{"compound": "RhPdBi4", "space_group": "P4/mmm, no. 123", "method": "PBEsol", "volume [Å³ per atom]": 25}
{"compound": "Co4PtAl5(110) surface", "space_group": "P4/mmm, no. 123", "system": "thickness t = 5.9 Å", "method": "HSE06", "remark": "doubtful: the run may have ended in a false, metastable or unconverged electronic or spin state", "density of states within about 0.2 eV of the Fermi level [states/eV per atom]": 0.242, "spin polarisation near the Fermi level [%]": 15.73, "largest spin moment on one atom [μB]": 1.792}